crystal & symmetry & case & method & remark & result \\
\hline
4H-SiC(0001) slab with one OH adsorbed on each top-layer Si atom & - & etch step (*C)3Si(OH) + H2O(g) → (*C)2Si(OH)2 + *CH (H2O breaking the Si-C back bond), 0.98 nm² surface cell & rev-vdW-DF2//r2SCAN+rVV10 & r2SCAN+rVV10 missed its lab check on barriers; a higher saddle may lie on the way; on the hexagonally stacked one of this polytype's two terraces; the saddle covers only a later part of the step & activation energy from the adsorbed state 3.45 eV; transition-state energy minus the sum of the isolated reactant energies 3.01 eV \\
orthorhombic ScSi & No. 63 & Si vacancy (V_Si) & PBEsol + dilute-defect thermodynamics & not checked against measurements; it's magnetic in only some functionals & low-temperature effective formation energy at exact stoichiometry 2.26 eV \\